Zr6GaSi (space group Pm-3); LDA; density of states within about 0.2 eV of the Fermi level 1.242 states/eV per atom
Ga2Ti6C (space group P4/mmm, tetragonal); LDA (VWN); density of states within about 0.2 eV of the Fermi level 1.058 states/eV per atom
fluorite-type LaH2 (space group Fm-3m), +3% biaxial strain in the (110) plane, other dimensions held; LDA; density of states within about 0.2 eV of the Fermi level 0.333 states/eV per atom; mean Fermi velocity 4.897 10⁵ m/s; energy relative to the unstrained cell 11.65 meV/atom; mean in-plane stress, positive in tension 4.517 GPa
SnCSi (space group Imm2, orthorhombic), +1.2% biaxial strain in the (001) plane; r²SCAN; density of states within about 0.2 eV of the Fermi level 0.159 states/eV per atom; energy relative to the unstrained cell 2.776 meV/atom; mean in-plane stress, positive in tension 2.099 GPa
SnCu2Au2Sb (space group I4mm, tetragonal), -2% biaxial strain in the (001) plane; GGA-PBEsol; density of states within about 0.2 eV of the Fermi level 0.326 states/eV per atom; energy relative to the unstrained cell 3.691 meV/atom; mean in-plane stress, positive in tension -1.866 GPa
Hf2TaSe2Te4 (space group P3m1); r²SCAN; density of states within about 0.2 eV of the Fermi level 0.371 states/eV per atom
Pd2LaBaP2 (space group P-3m1, trigonal), at 3 GPa; r²SCAN; density of states within about 0.2 eV of the Fermi level 0.245 states/eV per atom
A15 Nb3Ge (space group Pm-3n), -0.75% uniaxial strain along [110]; r2SCAN+SOC; density of states within about 0.2 eV of the Fermi level 1.279 states/eV per atom; energy relative to the unstrained cell -0.817 meV/atom; uniaxial stress, positive in tension -0.367 GPa
NbIr (space group P4/mmm); LDA; density of states within about 0.2 eV of the Fermi level 0.786 states/eV per atom; mean Fermi velocity 6.398 10⁵ m/s
RuCuAl (space group P-3m1); r2SCAN+SOC; density of states within about 0.2 eV of the Fermi level 0.566 states/eV per atom
YTiWIr2 (space group I-4m2); HSE12; density of states within about 0.2 eV of the Fermi level 0.518 states/eV per atom
SnAg5 (space group P-62m, hexagonal), +2% biaxial strain in the (0001) plane; HSE; density of states within about 0.2 eV of the Fermi level 0.289 states/eV per atom; mean in-plane stress, positive in tension 2.678 GPa
alpha-ThSi2-type lanthanum digermanide, +1% uniaxial strain along [001]; LDA+SOC (remark: doubtful); density of states within about 0.2 eV of the Fermi level 0.386 states/eV per atom
Au5Er (space group F-43m, cubic); r²SCAN; density of states within about 0.2 eV of the Fermi level 1.720 states/eV per atom; spin polarisation near the Fermi level -71.63 %; largest spin moment on one atom 2.585 μB
Zn2TiGe (space group P4/mmm, tetragonal); GGA-PBEsol; density of states within about 0.2 eV of the Fermi level 0.331 states/eV per atom; mean Fermi velocity 6.052 10⁵ m/s; shear modulus (Hill average) 67.58 GPa; Young's modulus (Hill average) 170.4 GPa; elastic constant C11 215.1 GPa; elastic constant C12 83.45 GPa
Zr3Zn (space group Pm-3m); r²SCAN; density of states within about 0.2 eV of the Fermi level 0.866 states/eV per atom; Drude plasma energy (mean over directions) 3.605 eV; resistivity times mean free path, ρλ (mean over directions) 15.41 10⁻¹⁶ Ω m²